DFT results

[rSCAN] ordered In0.25Al0.75P (R3m, no. 160): hole conductivity effective mass (directional harmonic mean) = 0.366 m0
[PBEsol] HfSiS4 (I41/amd, no. 141): hole conductivity effective mass (directional harmonic mean) = 0.944 m0, isotropic shear modulus μ (Hill approximation) = 46.00 GPa, Hill-averaged Young's modulus = 118.8 GPa, elastic tensor component C11 = 161.5 GPa, elastic tensor component C12 = 32.44 GPa